La$_{3}$YBi$_{3}$Sb (Amm2) was studied in BLYP (remark: doubtful: it includes the strain energy of another functional's geometry), where its formation energy referenced to the Cmmm phases of La$_{3}$YSb$_{4}$ and La$_{3}$YBi$_{4}$ equals 2.658 meV/atom.